Bi2MgS4 [Fd-3m] by G0W0 with the Wannier-Mott model (from r2SCAN) (remark: estimated for the indirect exciton, with the direct one at 2.94 eV, and with the binding by the Wannier-Mott model) → calculated E<sub>g</sub>^opt (G0W0+BSE) 2.52 eV